Simulation summary

barium neodymium nickel oxide BaNd2NiO5 [Immm], (010) face / band alignment (HSE06, as a correction to r²SCAN) (remark: about 0.9 eV less on a face of like energy; 4f levels left out) / barrier for holes from InP by HSE06 0.39 eV / limiting barrier from InP by HSE06 at the most stable face 0.39 eV
silver zirconium fluoride Ag3Zr2F14 [P-1] / r²SCAN / shear modulus 20 GPa / Young's modulus 51 GPa